First-principles data

We ran r2SCAN meta-GGA on Nb₂C (niobium carbide) in P3̄m1 (uniaxial strain ε = -2.4% along [0001]) and found that its mean atomic volume is 14 Å³ per atom.
We ran MACE-MPA-0 (machine-learned potential) on AlGaV₂O₈ (aluminum gallium vanadium oxide) in Cm and found that its mean atomic volume is 12 Å³ per atom.
We ran DFT (PBEsol) on NbMoSi4 in C2/m (at 6 GPa) and found that its mean atomic volume is 13 Å³ per atom.
When InGa₂PBi₂ in P3m1 is calculated with DFT-LDA, the mean atomic volume is 29 Å³ per atom.